Calculated properties

Crystal & Symmetry & Case & Method & Remark & Result & lab value \\
\hline
δ′-NbN & P6$_3$/mmc, no. 194 & - & MS2 & - & density of states within about 0.2 eV of the Fermi energy 0.182 states/eV per atom & - \\
monoclinic Pt$_2$AuAg & P2/m, no. 10 & [010]–[001] shear strain: +5.4% & LDA & - & density of states within about 0.2 eV of the Fermi energy 0.480 states/eV per atom; strain-induced change in total energy 7.461 meV atom⁻¹; τ$_{shear}$ 2.870 GPa & - \\
orthorhombic TiVO$_4$ & Pnc2, no. 30 & [001] axis strained uniaxially by -2% & r²SCAN & - & cell parameter along the c axis 5.368 angstrom & - \\
hexagonal HfMoS$_4$ & P-6m2, no. 187 & lattice parameters set to WMoS$_4$ values & r2SCAN+D3(BJ) & - & nearest-neighbor distance averaged over all atoms 2.429 angstrom; Hf-site bond length averaged over the 6 nearest neighbours 2.460 angstrom & - \\
tetragonal ordered Co$_2$Sb$_{0.75}$As$_{0.25}$ & P4mm, no. 99 & - & PBEsol & - & V/N 13.4 Å³/atom & - \\
orthorhombic Sc$_2$GaN$_3$ & Immm, no. 71 & - & PBEsol & - & V/N 10.7 Å³/atom & - \\
orthorhombic TiSi$_2$O$_6$ & C222, no. 21 & at p = 4 GPa & vdW-DF-C09 & - & V/N 15.1 Å³/atom & - \\
Mg2Pb & Fm-3m & at 2 GPa & mBJ & doubtful: the gap is so narrow that the bands may be inverted & CBM effective mass 0.23 m_e & Mg2Pb (Fm-3m) at ambient pressure: electron mass 0.04 m_e \\
cubic PdSe$_2$ & Pa-3, no. 205 & +3% isotropic strain within the (010) plane & r2SCAN+rVV10 & - & ρ 7.155 g cm⁻³; nearest-neighbor distance averaged over all atoms 2.443 angstrom; smallest first-neighbour distance of selenium 2.397 angstrom; distance from selenium to the furthest atom in its first coordination sphere 2.682 angstrom; lattice strain perpendicular to the (010) planes -3.495 % & unstrained PdSe2 (distorted pyrite-type orthorhombic, Pbca): density 6.77 g/cm³ \\
tetragonal GeSc$_2$Te$_4$ & I-4m2, no. 119 & - & LDA & - & ΔE$_f$ -0.85 eV atom⁻¹ & - \\
zinc-blende Sn$_{0.5}$Ge$_{0.5}$ & - & - & rev-vdW-DF2 & - & bulk elastic modulus 43 GPa & - \\
orthorhombic Hf$_2$ZrTi$_2$N$_5$ & Imm2, no. 44 & +0.8% isotropic strain within the (100) plane & r²SCAN & - & V/N 11.0 Å³/atom & - \\
trigonal SnSeTe & P3m1, no. 156 & - & LDA & - & density of states within about 0.4 eV of the Fermi energy 0.525 states/eV per atom & - \\
Y2GeSiO7 & Cm & - & PBE & - & V/N 13.9 Å³/atom & - \\
orthorhombic TlAlPAs & Pmn2$_1$, no. 31 & - & PBE & - & softest optical mode frequency at q = 0 (negative if unstable) 21.63 1/cm & - \\
orthorhombic Au$_2$ZnSnSe$_4$ & Ama2, no. 40 & - & LDA & - & density of states within about 0.4 eV of the Fermi energy 0.384 states/eV per atom & - \\